[r2SCAN+rVV10 with HSE06 band edges] lanthanum sulfide (space group Pnma), substitutional samarium impurity at the lanthanum site (Sm_La), 4c site (0.26, 0.25, 0.96), most favorable growth conditions for this defect: defect formation energy at mid-gap = 0.07 eV
[DD-RSH-CAM] lithium metagermanate (space group Cmc2₁), substitutional antimony impurity at the germanium site (Sb_Ge): (+/−) thermodynamic transition level above the valence band edge = 5.41 eV, (+/−) thermodynamic transition level below the conduction band edge = 2.68 eV